Calculated properties

Formula; Space group; Case; Functional; Remark; Result
Ge1 S2 Sc3; -; slab model of the (001) surface, about 11 Å thick ({110} on the underlying cubic axes), with Al for the outermost Sc; DFT-LDA; -; E_vac − E_F 4.75 eV
alpha-Sn; Fd-3m; Hf substituting for Sn, 1 in 32; r2SCAN meta-GGA; -; density of electronic states g(E) within roughly 0.4 eV on either side of the Fermi level 0.075 states/eV per atom
BaIn2Ga; Amm2; (010) surface, 10.1 Å film; r2SCAN meta-GGA; doubtful; density of electronic states g(E) within roughly 0.2 eV on either side of the Fermi level 0.438 states/eV per atom
Ir2 Ta1 Zr1; P4/mmm; Ru_Ir defect, 1 in 16; HSE06 hybrid DFT; -; density of electronic states g(E) within roughly 0.4 eV on either side of the Fermi level 0.466 states/eV per atom
ordered MoS0.5SeTe0.5; P-6m2; V_S^× defect, 36-atom cell; r²SCAN+rVV10; -; "average nearest-neighbor outward relaxation at the defect site 0.185 Å; largest displacement magnitude among host-lattice atoms 0.399 Å"
C2 Sc1 Se2 Y3; P3m1; (11-20) surface, 3.7 Å film; HSE06 hybrid DFT; -; γ_surf 0.99 J m-2
AcLaS4; Cm; (010) surface, 12.9 Å film; HSE06 hybrid DFT; -; γ_surf 0.58 J m-2
Ga1 Si1 Sr1; P-6m2; Ni_Ga defect, 1 in 8; r2SCAN meta-GGA; -; "cell parameter a 4.170 Å; c lattice constant 4.729 Å; average distance from the impurity site to the 3 nearest atoms 2.254 Å; lattice volume change on a per-atom basis -0.516 %"